DFT results

With ωB97X-D3(BJ), we obtain for the gas-phase reaction H2O + Si(OCH3)(OSiH3)3 → Si(OH)(OSiH3)3 + CH3OH (second reactant: a molecular model of a methoxy group; surface modeled: silica) a H-O distance (reacting bond in the first reactant) of 0.96 Å, a H-O Mayer bond order (reacting bond in the first reactant) of 1.00, a C-O distance (reacting bond in the second reactant) of 1.42 Å, a C-O Mayer bond order (reacting bond in the second reactant) of 0.87 and a Hirshfeld charge on the C in the second reactant of -0.02 e.
With ωB97X-D3(BJ), we obtain for gaseous HOCl⁻ (doublet, in loosely held pieces, anion of: hypochlorous acid) a zero-point energy of 0.280 eV.
Calculations on gaseous SiCl3(OMe) (name: trichloro(methoxy)silane) with B2GP-PLYP-D3(BJ)//ωB97X-D3(BJ) (remark: not checked against measurements) yield a vertical ionization energy of 11.53 eV, an adiabatic ionization energy of 10.72 eV, an adiabatic electron affinity of 0.29 eV and an anion vertical detachment energy of 2.50 eV.
Calculations on Zr<sub>Ga</sub> in GaP (gallium phosphide) (+1 charge state, excluding phonon scattering by free carriers) with HSE06 (partly with r2SCAN force constants) + T-matrix and Boltzmann transport (remark: the same calculation in r2SCAN missed its lab check on dopants that give free carriers; the defect's scattering is probably a little low; from a small supercell, whose images affect the defect strongly) yield a threshold defect concentration (lowering the lattice thermal conductivity at 300 K by 10%) of 2e+18 cm⁻³ and a threshold defect concentration (lowering the lattice thermal conductivity at 300 K by 50%) of 3.5e+19 cm⁻³.